First-principles data

| crystal | system | theory | remark | activation energy from the adsorbed state [eV] | E_TS relative to the separated reactants [eV] | reverse barrier from the adsorbed products [eV] | overall barrier for reaction and desorption, taken as the largest uphill energy difference from any earlier to any later state [eV] |
|---|---|---|---|---|---|---|---|
| a-SiO2 slab with a surface OH concentration of 4.1 per nm² | reaction O-H* + SiMe3(NHSiMe3) → O-SiMe2(NHSiMe3)* + CH4 (first ligand exchange), slab area 1.45 nm² per cell | rev-vdW-DF2//r²SCAN+rVV10 | r2SCAN+rVV10 missed its lab check on barriers; one patch of a glass that a learned potential made | 1.46 | 0.27 | 2.29 | 1.46 |